DFT results

ωB97X-D3(BJ) gives gaseous CF2ClBr (name: bromochlorodifluoromethane) a ZPVE of 0.347 eV, a lowest harmonic wavenumber ν̃_min of 219 cm^-1 and an ω$_{max}$ (harmonic) of 1182 cm^-1. PBE0-D3(BJ)//ωB97X-D3(BJ) gives the dissociative attachment of a free electron to GaH$_{2}$ (gas phase, products GaH⁻ and H) (remark: not checked against measurements) a minimum energy thermochemically required for the reaction at 0 K of 1.47 eV. RPBE gives S at the Σ7 (21$\bar{3}$0)[0001] symmetric tilt grain boundary in hcp Ru (1.64 solute atoms per nm²) (remark: the same calculation in r2SCAN missed its lab check) a strongest-binding-site segregation energy, relative to the most stable site in bulk Ru (negative if bound) of -2.24 eV. RPBE gives oxygen adatom on a clean silver (111) surface (coverage 0.87 per nm²) a shortest adsorbate–surface O–Ag distance of 2.16 Å.